The (010) surface of CsGaSe3 in P21/c (12.8 Å film) was studied in PBE0@PBE, where its electron affinity equals 1.75 eV.